Calculated properties

Task: estimate the optB88-vdW result for a neutral Si antisite on the Se site (Si_Se) (site 2 of 2) in Sc4SiSe3 [I4/mmm, No. 139] (pure-element reservoirs, 32-atom supercell) (remark: doubtful: it includes the strain energy of another functional's geometry).
Answer: energy of formation 1.80 eV

Q: What does GGA-PBEsol give for Mg6MnGa2 [P-62m] (remark: not the ground state)?
A: The V/N is 19.0 Å³ per atom.

Q: What does r²SCAN give for As substituting for S (next to 3 Sn) in HfSn3S6Se2 [C2/m] (1 in 12)?
A: The unit-cell edge length a is 12.89 Å, the cell parameter along the b axis is 7.652 Å, the unit-cell edge length c is 7.368 Å, the mean dopant–neighbour distance over the 3 closest atoms is 2.691 Å and the ΔV/V (per-atom volumes) is 1.577 %.

Task: estimate the GGA-PBEsol result for the (10-10) surface of delta-Pd2Al3 [P-3m1] (14.6 Å film).
Answer: near-Fermi-level density of states (DOS, window half-width ≈ 0.2 eV) 0.310 states/eV per atom

Task: estimate the HSE06 result for intermetallic TiZr2Ga2 [P4/mbm, No. 127].
Answer: V/N 19.0 Å³ per atom

Task: estimate the r²SCAN result for a neutral Sb antisite on the As site (Sb_As) (site 5 of 5) in Al6As5Sb [Pm, No. 6] (simulation box of 24 atoms).
Answer: mean radial displacement of the defect's first coordination shell (positive outward) 0.124 Å and largest displacement of a host atom 0.141 Å

Task: estimate the rev-vdW-DF2 result for a W-for-Ta substitution (W_Ta) (site 2 of 3) in 4H(a)-TaSe2 (1 out of 16) (remark: doubtful: the cells may differ in a second way, such as a distortion that only some of them made, so their differences needn't come from the stated change).
Answer: near-Fermi-level density of states (DOS, window half-width ≈ 0.4 eV) 0.643 states/eV per atom

Task: estimate the r²SCAN result for a neutral Ge vacancy (9-fold site) in Sr2PdGe2 [C2/m] (30-atom cell, from the pure elements).
Answer: energy of formation 1.54 eV

Q: What does HSE06 give for intermetallic RhNi4Cu4(0 0 1) surface [I4/mmm, No. 139] (3.5 Å thick)?
A: The magnetization M is 0.43 μ_B/atom.

Q: What does r²SCAN give for Hf3N4 [R-3m]?
A: The E_f is -1.80 eV/atom.

Task: estimate the r²SCAN result for intermetallic FeCo4Ni8(1 0 0) surface [C2/m, No. 12] (3.9 Å thick).
Answer: surface formation energy 2.71 J m⁻²

Task: estimate the HSE06 result for intermetallic Mg6LaCu2 [P4/mmm, No. 123].
Answer: near-Fermi-level density of states (DOS, window half-width ≈ 0.4 eV) 0.453 states/eV per atom

Q: What does HSE06 give for the (100) surface of AgAl [C2/m] (4.1 Å film)?
A: The E_vac − EF is 4.26 eV.

Task: estimate the PET-MAD-S 1.6 (machine-learned potential) result for a neutral N vacancy (site 1 of 2) in Nb8CN3 [P-3m1] (48-atom cell, from the pure elements).
Answer: energy of formation 3.12 eV

Task: estimate the WC result for Zr substituting for Sc in ScPtGa [Pnma] (1 in 8) (remark: doubtful: it includes the strain energy of another functional's geometry).
Answer: substitution energy E_sub 0.43 eV

Task: estimate the GGA-PBEsol result for the potassium rhodium selenide KRhSe2 [P-3m1, No. 164].
Answer: average electron effective mass 0.33 mₑ

Q: What does r²SCAN+D4+SOC give for the indium gallium aluminum selenide In2GaAlSe6 [C2/c, No. 15] (remark: doubtful: it includes the strain energy of another functional's geometry)?
A: The E_f is -0.72 eV/atom.

Task: estimate the PET-OMat-S (machine-learned potential) result for a Li-for-Al substitution (Li_Al) (next to 6 Al and 8 Ru) in intermetallic Ru2Al3 [I4/mmm, No. 139] (1 out of 15).
Answer: substitution energy E_sub 2.21 eV

Task: estimate the r²SCAN+D3(BJ)-ATM result for the rubidium cadmium zirconium fluoride RbCdZrF7 [Cmcm, No. 63].
Answer: theoretical maximum gap around the Fermi energy 6.129 eV and theoretical ε(lowest unoccupied) − ε(highest occupied) 6.129 eV

Task: estimate the OFR2 result for the barium titanium aluminum oxide Ba3TiAl2O9 [P-3m1, No. 164] (remark: doubtful: the average over energy may be far from the value at the Fermi level itself, and can even change the other way).
Answer: near-Fermi-level density of states (DOS, window half-width ≈ 0.4 eV) 0.717 states/eV per atom

Q: What does r²SCAN give for intermetallic Pd2Au3CuSn6(1 1 0) surface [C2/m, No. 12] (8.2 Å thick)?
A: The near-Fermi-level density of states (DOS, window half-width ≈ 0.2 eV) is 0.465 states/eV per atom.

Q: What does r²SCAN+D3(BJ)-ATM give for a neutral vacant Al site (Va_Al) (site 2 of 2) in strontium aluminum hafnium oxide Sr3Al2Hf3O12 [R3, No. 146] (simulation box of 40 atoms)?
A: The total magnetic moment per cell is 3 μ_B and the max. atomic spin moment ms is 0.610 μ_B.

Task: estimate the r²SCAN+SOC result for the (1 1 0) surface plane of barium iridium phosphide BaIr8P4 [I4/m, No. 87] (14.6 Å thick).
Answer: near-Fermi-level density of states (DOS, window half-width ≈ 0.2 eV) 0.379 states/eV per atom

Task: estimate the WC result for the (1 0 0) surface plane of silver sulfide Ag2S3 [Fdd2, No. 43] (6.0 Å thick) (remark: doubtful: it includes the strain energy of another functional's geometry).
Answer: surface formation energy 0.43 J m⁻²

Task: estimate the LDA result for a neutral S-on-Se antisite (site 2 of 3) in Ge4SSe3 [P21/m] (32-atom cell, from the pure elements) (remark: doubtful: it relaxed to a cell whose proportions differ from the given one's by over 8%).
Answer: energy of formation -0.30 eV

Q: What does HISS give for a (001)-oriented film of protactinium chloride PaCl4 (thickness ≈ 8 Å, I substituted for the outermost Cl)?
A: The max. atomic spin moment ms is 0.897 μ_B.

Q: What does GGA-PBEsol give for a (001)-oriented film of gadolinium phosphide GdP (thickness ≈ 8 Å, Zr substituted for the outermost Gd)?
A: The E_vac − EF is 3.98 eV.

Task: estimate the HSE06 result for α-quartz SiO2.
Answer: theoretical maximum gap around the Fermi energy 7.810 eV and theoretical ε(lowest unoccupied) − ε(highest occupied) 7.810 eV
Experimentally, it has a band gap of 9.0 eV (quartz, approximate).

Q: What does r²SCAN+D3(BJ)-ATM give for a Sn-for-Cu substitution (Sn_Cu) in CuC2N3 [Cmcm, No. 63] (1 out of 6) (remark: doubtful: the cell isn't fully relaxed)?
A: The total magnetic moment per cell is 0.625 μ_B and the max. atomic spin moment ms is 0.087 μ_B.

Task: estimate the HSE06 result for MgAs2O6(11-20) surface [P-31m, No. 162] (9.6 Å thick).
Answer: EA 4.80 eV

Task: estimate the vdW-DF-cx result for the (1 0 0) surface plane of cobalt germanide CoGe [Pnma, No. 62] (13.4 Å thick).
Answer: near-Fermi-level density of states (DOS, window half-width ≈ 0.2 eV) 0.952 states/eV per atom, spin polarization P close to the Fermi level -27.02 % and max. atomic spin moment ms 1.079 μ_B

Task: estimate the GGA-PBEsol result for a neutral Cu-on-Te antisite (3-fold site) in SrScCuTe3 [Cmcm] (36-atom cell, from the pure elements).
Answer: energy of formation 3.16 eV